First-principles data

According to SevenNet-0 (machine-learned potential), CaLa2Se3 [#164] (remark: without LO-TO splitting) has a top zone-centre optical mode of 172 cm^-1. According to GGA-PBEsol, Mg2GaN [#166] (remark: without LO-TO splitting) has a top zone-centre optical mode of 517 cm^-1.